{"formula": "bare W(110) versus amorphous Si3N4 with 4.3 NH2 and 4.3 NH per nm²", "case": "initial uptake of HfCl4 after the inhibitor isopropanol (100 Pa; a full layer wherever it stays), p_precursor = 10 Pa", "xc": "transition-state theory on rev-vdW-DF2//r2SCAN+rVV10 (no better than guessing on published processes)", "remark": "this method missed its lab check on sticking probabilities; first steps on ideal surfaces, not a film's selectivity; one patch of a glass that a learned potential made; the slab has a lower form; this approach missed its lab check on selectivity; uptake on Si3N4 is rough; uptake on W(110) is rough", "log10 of the uptake rate on W(110) over that on Si3N4 (150 °C)": -14.6, "log10 of the uptake rate on W(110) over that on Si3N4 (250 °C)": -12.7}
{"formula": "reaction Ir(C2H4)2(acac)(g) + AlH3(N(CH3)3)(g) → Ir(s) + AlH2(acac)(g) + N(CH3)3(g) + 2 C2H4(g) + 1/2 H2(g)", "case": "acac: acetylacetonate", "xc": "r2SCAN+rVV10//rev-vdW-DF2", "remark": "this method missed its lab check, putting depositions too far uphill", "electronic reaction energy [eV]": -1.44, "reaction free energy with each gas at 1 bar (200 °C) [eV]": -3.43, "reaction free energy with each gas at 1 bar (300 °C) [eV]": -3.81, "reaction free energy with each gas at 1 bar (400 °C) [eV]": -4.18}
{"formula": "reaction AlH(acac)* → Al(acac)* + H* on Ru(0001)", "case": "acac: acetylacetonate", "xc": "rev-vdW-DF2", "remark": "this method puts whole depositions too far uphill", "reaction energy (each species adsorbed separately) [eV]": -0.18}
{"formula": "OH-terminated α-cristobalite SiO2(101) (4.9 single silanols/nm²)", "case": "etch step (*CH2)(*O)2SiF + HF(g) → (*O)2SiF2 + *CH3 (HF breaking the Si-C back bond; CH2 in place of one of the site's O neighbours), 1.63 nm² slab cell", "xc": "ωB97M-V//r2SCAN+rVV10", "remark": "not checked against measurements", "adsorption energy before reaction (negative if bound) [eV]": -0.63, "reaction energy (from the separated reactants to the product) [eV]": -0.54}
{"formula": "RuO4 on CH3-terminated Si(111), all top-layer Si dangling bonds capped by CH3", "case": "coverage 0.87 per nm², reacted: split into RuOH (with H from the surface, on C) and 3 × O (on Si), 3 Ru-O bonds opened", "xc": "RPBE-D3//r2SCAN+rVV10", "remark": "not checked against measurements; other products may be lower", "reactive adsorption energy from the gas (negative if exothermic) [eV]": -2.60}
{"formula": "splitting of chemisorbed CH3CHCH into adsorbed CH2CHCH and a hydrogen adatom on Si-terminated NiSi2(111)", "xc": "rev-vdW-DF2", "C-H distance in the transition state (breaking bond) [Å]": 1.74, "magnitude of the transition state's imaginary frequency (rigid slab) [cm-1]": 470, "net Bader charge on the adsorbate in the transition state [e]": -1.16, "zero-point correction to the forward barrier [eV]": -0.15}
{"formula": "F_O in low-density a-InGaZnO4 (4.75 g/cm³)", "case": "in place of an O atom that was bonded to Ga at 1.86 and 1.89 Å and In at 2.23 Å, Fermi level at the bottom of the conduction band, with 1/2 F2 and 1/2 O2 as references", "xc": "HISS", "remark": "a learned potential made the glass; not checked against measurements; one site in one model", "formation energy (charge +1) [eV]": -0.38, "formation energy (charge -1) [eV]": -0.03}
{"formula": "amorphous indium gallium zinc oxide with an atomic ratio of In:Ga:Zn = 4:2:3", "case": "O atom (bonded to 1 Ga and 2 Zn; to 1 In, 1 Ga and 2 Zn without the defect; 3.30 Å from the defect) at interstitial H (charge +1; as a hydroxyl; nearest metals Zn at 2.3 Å, Zn at 2.4 Å, In at 2.7 Å, In at 2.8 Å and Ga at 2.9 Å)", "xc": "LAK on r2SCAN geometries", "remark": "such values missed their lab check; a learned potential made the glass; the structure isn't a minimum in HSE06; includes a lasting rearrangement of the glass", "quadrupole coupling C_Q of ¹⁷O [MHz]": 3.99}
{"formula": "bixbyite In2O3", "case": "C-F pair (C_{O}–F_{O}), in the q = -1 charge state", "xc": "DFT-r2SCAN", "remark": "such values missed their lab check", "initial-state O 1s binding-energy shift from the perfect crystal (one atom 2.9 Å from the defect's centre, the lower in value of 2 sorts there) [eV]": -0.77, "initial-state O 1s binding-energy shift from the perfect crystal (one atom 2.9 Å from the defect's centre, the higher in value of 2 sorts there) [eV]": -0.18, "initial-state O 1s binding-energy shift from the perfect crystal (one atom 3.1 Å from the defect's centre) [eV]": -0.89, "initial-state O 1s binding-energy shift from the perfect crystal (one atom 3.2 Å from the defect's centre, the lower in value of 2 sorts there) [eV]": -0.18, "initial-state O 1s binding-energy shift from the perfect crystal (one atom 3.2 Å from the defect's centre, the higher in value of 2 sorts there) [eV]": -0.08, "initial-state O 1s binding-energy shift from the perfect crystal (one atom 3.3 Å from the defect's centre) [eV]": -0.79}
{"formula": "4H-SiC", "sg": "P63mc", "case": "Re on Si's site, on the quasi-cubic site of Si, net spin 2 μB at charge +1 and 1 μB at charge 0", "xc": "HISS", "remark": "such barriers missed their lab check, and real ones can be far lower", "Marcus capture barrier (electron capture at charge +1) [eV]": 1.11}
{"formula": "wurtzite GaN doped with 8.33% La on the cation sites", "case": "(0001) film, 0% epitaxial strain, one Ga44La4N48 SQS supercell", "xc": "DFT (LDA)", "remark": "not checked against measurements", "lattice constant a [Å]": 3.222, "lattice constant c [Å]": 5.208}
{"formula": "metal-ferroelectric-metal stack of (001)-oriented P4mm BaTiO3 and Fe(001) electrodes at zero bias", "case": "t_FE = 17 cation layers, TiO2-terminated, BCC Fe strained to the ferroelectric's lattice, sharp interfaces, single domain", "xc": "r2SCAN+rVV10", "remark": "not checked against measurements", "lower principal strain of the electrode to fit the film (positive if tensile) [%]": -1.9, "higher principal strain of the electrode to fit the film (positive if tensile) [%]": -1.9}
{"formula": "zincblende GaAs", "sg": "F-43m, no. 216", "case": "Cl incorporated on the As sublattice, most stable geometry for each charge state", "xc": "DFT-HSE06", "remark": "a charge isn't stable at this strain", "transition level above the valence band top at +2% biaxial strain in the (001) plane in the most favourable orientation (+2/0) [eV]": 0.957}
{"formula": "Pt_6 cluster on the clean GaN(10-10) surface", "case": "without surface reaction", "xc": "rev-vdW-DF2", "remark": "the same calculation in r2SCAN+rVV10 missed its lab check; a larger cell may hold a lower, longer shape", "energy of the heaped or upright form less the flat-lying form [eV]": -0.08}
{"formula": "an isolated pair of neutral Li and Cl atoms", "case": "lowest electronic state found, relative to the separate atoms", "xc": "scalar-relativistic CCSD(T)", "remark": "not checked against measurements; less sure, as one determinant describes the pair poorly", "interaction energy (0.05 Å apart) [eV]": 10454.7, "interaction energy (0.07 Å apart) [eV]": 6681.1, "interaction energy (0.1 Å apart) [eV]": 3984.3}
{"formula": "an isolated pair of neutral V and Ge atoms", "case": "lowest electronic state found, relative to the separate atoms", "xc": "scalar-relativistic r2SCAN", "remark": "not checked against measurements; r2SCAN's free V atom has a configuration that isn't the lowest in CCSD(T)", "interaction energy (1.5 Å apart) [eV]": 9.064, "interaction energy (1.6 Å apart) [eV]": 4.895, "interaction energy (1.8 Å apart) [eV]": 0.458, "interaction energy (2 Å apart) [eV]": -1.261, "interaction energy (2.2 Å apart) [eV]": -1.827}